| compound | space group | functional | remark | result |
|---|---|---|---|---|
| ScTiGa | P4/nmm | r²SCAN | metallic, and in good metals electrons carry most of the heat | bulk over shear modulus 1.99; longitudinal sound speed 5.67 km/s; transverse sound speed 3.11 km/s; mean sound speed 3.47 km/s; Debye temperature 386 K; minimum lattice thermal conductivity 0.93 W/(m K) |
| IrLa₄PTe₂ | P2/m | r2SCAN+rVV10 | - | unscreened plasma energy of free electrons 2.10 eV; least unscreened plasma energy over polarisations 1.61 eV; lowest plasmon 0.99 eV; width of clear window above plasmon 0.00 eV; sunlight absorbed by an opaque piece 66 %; daylight through a 10 nm film 41 % |
| B2 AuLu | Pm3̄m | r²SCAN | - | states at Fermi level with spin-orbit coupling 0.46 per eV per atom |
| B₂Ni₅Sr | Immm | r²SCAN | - | absorption of a small sphere in water (400 to 700 nm) 17 μm²/μm³; absorption of a small sphere in water (700 to 1350 nm) 4.0 μm²/μm³ |